Calculated properties

## pristine Si(001)(2×1), band of the antisymmetric Si-Cl stretch of Cl bonded to Si (one mode per cell) at the reacting site after the step SiH2Cl2(g) → SiHCl2* + H* (at the two atoms of one dimer (bare Si and bare Ge)), A_cell = 2.4 nm²
r2SCAN+rVV10 results
remark: not checked against measurements; this method's intensities are noisy on Si and Ge, and weak ones by twofold or more; the product may have lower forms
infrared band strength per cell for out-of-plane polarisation: 1.0 km/mol

## α-quartz silica, N–B complex (N_O–B_Si), charge -1, spin 1/2, about C1 symmetry, nucleus: O with 2 Si at 1.60 to 1.63 Å, 2.73 Å from the atom with the most spin, the lower in isotropic coupling's size of 2 such
PBEsol on HSE06 geometries results
¹⁷O Fermi contact term: -4.38 MHz
¹⁷O anisotropic HFCC A_aniso (A∥ = A_iso + 2A_aniso): -1.29 MHz
¹⁷O CQ: -5.22 MHz
integrated spin magnetization in the atom's Voronoi volume: 0.007 electrons

## gas-phase oxidative addition CuCp + NH3 → CuH(NH2)Cp
ωB97M-V//ωB97X-D3(BJ) results
remark: this method missed its lab check on transition metals' reaction enthalpies; a species has a lower, rearranged form; a species is a high-lying triplet, not what would really form
ΔrH(298 K): 182.9 kJ/mol
ΔGr at 1 bar and 100 °C: 220.6 kJ/mol
ΔGr at 1 bar and 200 °C: 231.0 kJ/mol
ΔGr at 1 bar and 300 °C: 241.0 kJ/mol
ΔGr at 1 bar and 400 °C: 250.8 kJ/mol

## Ge–H bond cleavage by H2O in the GeH(SiH3)F–H cluster model of SiGe in aqueous solution, in neat water with 3 additional explicit waters, associative route
r2SCAN-D4/SMD//B3LYP-D4 results
remark: this method missed its lab check
relative Gibbs energy of the pre-reactive complex (25 °C, separated reactants as zero): 17.4 kJ/mol
Gibbs energy of the addition intermediate at 25 °C measured from the isolated reactants: 16.5 kJ/mol
Gibbs free energy of TS2 (Ge–H cleavage and 4 H transfers) relative to the separated reactants at 25 °C: 110.9 kJ/mol
ΔGPC relative to isolated reactants (T = 25 °C): -2.4 kJ/mol

## gas-phase EI fragmentation SnH2I + e⁻ → [SnHI]⁺ + H + 2e⁻
B2GP-PLYP-D3(BJ)//ωB97X-D3(BJ) results
remark: not checked against measurements
thermochemical onset at 0 K: 10.14 eV

## ruthenium aluminide (RuAl) (Pm-3m), free-standing (110) slab, 1.9 nm thick,, 9 ML thick
RPBE on rescaled r2SCAN geometries results
remark: this method missed its lab check on elements' work functions
Φ: 4.59 eV

## (100) face of gold
PBEsol results
WF: 5.16 eV

## gaseous Mn(CO)3⁻, triplet, anion of: tricarbonylmanganese
ωB97M-V//ωB97X-D3(BJ) results
remark: the singlet is spin-contaminated, so the true gap may differ much; a ground state's spin is unsure; spin-contaminated
singlet energy relative to the triplet (without ZPE): 0.29 eV

## wurtzite AlN with B on 4.17% of the cation sites and Lu on 4.17% of the cation sites, stress-free, one quasi-random Al44B2Lu2N48 cell
HSE06 results
remark: the same calculation in r2SCAN+rVV10 missed its lab check
electromechanical coupling factor kt²: 7.2 %

## free pair of neutral cesium and iridium atoms, lowest electronic state found, classical scattering, repulsive part of the potential, vs. center-of-mass energy
scalar-relativistic LDA results
remark: not checked against measurements
transport cross-section σtr at E = 100 eV: 5.58 Å²
transport cross-section σtr at E = 300 eV: 3.79 Å²
transport cross-section σtr at E = 1000 eV: 2.23 Å²
transport cross-section σtr at E = 3000 eV: 1.26 Å²

## the reaction SiF3CH3* → SiF2CH3* + F* on Ni/Si-terminated NiSi(111)
harmonic transition-state theory on RPBE//rev-vdW-DF2 results
remark: the reactant is unbound in this method, so this means little
log10 k_fwd (s⁻¹) at 200 °C: -0.2
log10 k_fwd (s⁻¹) at 300 °C: 1.8
log10 k_fwd (s⁻¹) at 400 °C: 3.2

## perovskite SrTiO3 with 6 Sr replaced by Ba in a supercell of 8 formula units, Cm (No. 8), one SQS, σij = 0
r2SCAN+rVV10 results
remark: not checked against measurements
largest oxygen shift from the ideal position: 0.05 angstrom

## clean Mo(110), ordered monolayer of the thiol C4H10S (R-SH → RS* + ½ H2, R = butyl)
rev-vdW-DF2 results
remark: this kind of calculation missed its lab check
most favourable monolayer density in terms of energy per molecule (of 3.58, 4.09 and 4.77): 3.58 molecules/nm²

## IGZO (InGaZnO4) (P2/m), vacancy–Sn complex (V_O–Sn_Ga), cation-ordered model, O sublattice site surrounded by 2 Ga + 2 Zn at 1.99 Å on average, spin moment 0 μB at charge +3 and 1 μB at charge +2, higher-energy local minimum at charge +3
DD-r2SCAN results
remark: one charge is never the lowest (negative U); the pair isn't bound at some charges; such values missed their lab check
Franck–Condon shift dFC in charge state +3, from the geometry of charge state +2: 1.34 eV
Huang–Rhys S of the final charge state +3 after a vertical transition at the geometry of charge state +2: 67
effective mode energy in charge state +3, one-dimensional +3/+2 configuration coordinate: 17 meV
Franck–Condon shift dFC in charge state +2, from the geometry of charge state +3: 1.57 eV
Huang–Rhys S of the final charge state +2 after a vertical transition at the geometry of charge state +3: 63
effective mode energy in charge state +2, one-dimensional +3/+2 configuration coordinate: 22 meV

## gaseous Ti(SH), name: (sulfanyl)titanium
ωB97X-D3(BJ) results
Hirshfeld atomic charge of Ti: 0.27 e
Hirshfeld (stockholder) charge of the sulphanyl (SH) ligand: -0.27 e
Hirshfeld spin on Ti: 2.94
Hirshfeld spin population on the sulfanyl ligand: 0.06

## free pair of neutral germanium and indium atoms, head-on approach along the lowest potential curve found, at the stated c.m. energy
scalar-relativistic Hartree-Fock results
remark: not checked against measurements
minimum interatomic separation R_min in a collision at 1 eV: 2.077 angstrom
minimum interatomic separation R_min in a collision at 3 eV: 1.937 angstrom
minimum interatomic separation R_min in a collision at 10 eV: 1.683 angstrom
minimum interatomic separation R_min in a collision at 30 eV: 1.406 angstrom
minimum interatomic separation R_min in a collision at 100 eV: 1.125 angstrom
minimum interatomic separation R_min in a collision at 300 eV: 0.893 angstrom

## cubic boron arsenide (F-43m), Sn substitutional on As (Sn_As), net charge -1 e
HSE06 (partly with r2SCAN force constants) + T-matrix results
remark: not checked against measurements
frequency of resonant phonon scattering: 4.0 THz

## Ga2O3 (amorphous), O atom (bonded to 3 Ga; 3.72 Å from the defect) at an O vacancy holding two H (charge +2; as one H on metal and a hydroxyl; the missing O was bonded to 3 Ga; nearest metals Ga at 1.8 Å, Ga at 1.9 Å, Ga at 2.2 Å, Ga at 2.8 Å and Ga at 2.9 Å)
HSE06 on r2SCAN geometries results
remark: such values missed their lab check; a learned potential made the glass
C_Q (e²qQ/h) of ¹⁷O: 5.02 MHz

## pristine m-ZrO2(-111), ordered monolayer of the amine C12H27N (R-NH2 → RNH2*, R = dodecyl), grafting density 4.51 molecules/nm², 2 per simulation cell
rev-vdW-DF2 results
number of gauche defects in the tails: 0 per cell
mean number of adsorbate–substrate bonds: 1 per molecule
avg. bond length, adsorbate N to substrate Zr: 2.49 angstrom

## niobium nitride (NbN) (Fm-3m), under uniaxial tension along [100], all other stress components relaxed
RPBE results
remark: in r2SCAN the structure is unstable, or nearly so, even before it's strained
true tensile stress at 15% strain: 24.6 GPa

## gas-phase reaction MoF6 + C6H5OH → Mo(OC6H5)F5 + HF, second reactant: a molecular model of a phenolic hydroxyl; surface modeled: an oxidised carbon mask, or a resist
PBE0-D3(BJ)//ωB97X-D3(BJ) results
remark: not checked against measurements
ΔrH(298 K): -29.2 kJ/mol

## AlN(10-10), with one NH2 on each top Al and one H on each top N, band of the Al-N stretch of NH2 bonded to Al (mixed with the motion of the slab's own bonds; the lower in wavenumber of 2 such; 2 modes per cell) at the reacting site before the step N-H* + Hf(NMe2)4 → N-Hf(NMe2)3* + HNMe2, 0.9 nm² cell
r2SCAN+rVV10 results
average bond length for the stretching mode: 1.829 angstrom
bond-parallel Cartesian force constant k∥ between the two bonded atoms: 15.4 eV/Å²
contribution of the assigned motion to the band: 68 %

## cubic In2O3 (Ia-3) doped with 1.9×10²¹ cm⁻³ F (4.17% of the O sites), regularly spaced neutral dopants, constrained to the pristine r2SCAN cell
r2SCAN results
remark: not checked against measurements
average relative lattice constant change expected on relaxing the supercell: 0.430 %
doping-induced linear strain coefficient β (ε = βN): 2.25 Å^3
calculated band gap change due to dopant-induced lattice strain alone: -0.073 eV

## an isolated pair of neutral Mg and Ge atoms, lowest electronic state found
scalar-relativistic r2SCAN results
ε_HOMO(R = 1.1 Å): -5.17 eV
ε_HOMO(R = 1.2 Å): -4.98 eV
ε_HOMO(R = 1.3 Å): -4.78 eV
ε_HOMO(R = 1.4 Å): -4.58 eV
ε_HOMO(R = 1.5 Å): -4.77 eV
ε_HOMO(R = 1.6 Å): -4.82 eV